Simulation summary

When a substitutional As atom paired with a N interstitial in silicon-I (charge +1, spin 1/2, about C1 symmetry, nucleus: Si with 4 Si at 2.36 to 2.45 Å, 5.67 Å from the atom with the most spin) is calculated with PBEsol on HSE06 geometries (remark: this charge is never the stable one; the isotropic part lacks core polarization), the isotropic hyperfine constant a(²⁹Si) is -76.4 MHz and the silicon-29 dipolar hyperfine coupling constant (A∥ − A_iso)/2 is -6.02 MHz.